Calculated properties

| crystal | space group | method | mean distance from In to its 4 nearest neighbours [Å] | mean distance from Al to its 4 nearest neighbours [Å] |
|---|---|---|---|---|
| AlIn2P2As | Cm | GGA-PBE | 2.594 | 2.444 |